Computed values

r2SCAN+rVV10 shifted to the HSE06 gap predicts that POF3 (#164) has a RI (long-wavelength limit) of 1.40, a high-frequency dielectric constant of 1.96, a refractive index at 589 nm of 1.41, a long-wavelength birefringence of 0.052, a Δn at 589 nm of 0.053 and an Abbe number of 100.
r2SCAN+rVV10 predicts that RbTl2IrBr6 (#59) has a first-neighbor distance r(Ir–Br) of 2.48 Å, a first-neighbor distance r(Tl–Br) of 3.25 Å and a first-neighbor distance r(Rb–Br) of 3.28 Å.